| Formula | Case | Theory | Remark | Result |
|---|---|---|---|---|
| one Pb atom on free-standing monolayer 1H-WS2 with one S vacancy in the upper face | where it lands from above | r²SCAN+rVV10 | - | Q_B(Pb) 0.55 e; μ_Pb (Hirshfeld) 0.31 Bohr magnetons; net spin moment 2 Bohr magnetons; closest Pb–W distance 3.06 Å |
| extra Pb atom in porous organosilicate glass (SiCOH) with two methyl groups to three Si | charge state q = 0, lowest-energy site per supercell, averaged over supercells | r2SCAN | the glass is a bond-switching model | Q_B(Pb) 0.86 e; net spin moment 0 Bohr magnetons |
| Pb (single atom) / free-standing 1L h-BN with one V_N | landing site when arriving from above | r²SCAN+rVV10 | - | Q_B(Pb) 0.14 e; μ_Pb (Hirshfeld) 0.47 Bohr magnetons; net spin moment 1 Bohr magnetons; closest Pb–B distance 2.35 Å |